rev-vdW-DF2 gives CH<sub>3</sub>CO* dissociation to CH<sub>3</sub>C* + O* at the (110) surface of molybdenum (remark: not checked against measurements) a reaction energy relative to isolated adsorbed species, without coadsorbate interactions of -1.66 eV.
optB88-vdW//r²SCAN+rVV10 gives the reaction HfCp(NMe2)3 → C11H22HfN3* + H* (by C-H scission; HfCp(NMe2)3 = (cyclopentadienyl)tris(dimethylamido)hafnium) at a full inhibitor layer of methanesulfonic acid (bound by MeSO3H → CH3SO3* + ½ H2; 5.7 per nm²) on pristine Ru(0001) (supercell area of 1.57 nm²) (remark: not checked against measurements; a product has no bond to the surface, and might desorb; includes a rearrangement of the surface; the inhibitors move aside, over an unknown barrier) a ΔE, separated reactants → adsorbed products of -1.10 eV.